Calculated properties

Formula  Case  Functional  Remark  Al 2p core-level shift with respect to the mean binding energy in the a-Al2O3 interior [eV]
amorphous Al2O3 on amorphous SiO2  Al atom (bonded to 5 O at 1.79 to 1.99 Å; 5.6 Å into the amorphous Al2O3 from the interface) in a stack  HSE06 ΔSCF  atoms' shifts narrowly missed their lab check; one small model of the interface; the frozen core made Al's shifts 12% off in test molecules  0.16